| Compound | Symmetry | Case | Theory | Summed spin population Σρ(C) [electrons] | Summed spin population Σρ(O) [electrons] | Summed spin population Σρ(Si) [electrons] |
|---|---|---|---|---|---|---|
| 4H-SiC | P63mc | O on C's site next to a vacancy of C, 4H polytype, charge -1, spin 1/2, on the hexagonal site of C and the quasi-cubic site of C, about Cs symmetry | HSE06 | 0.32 | 0.03 | 0.65 |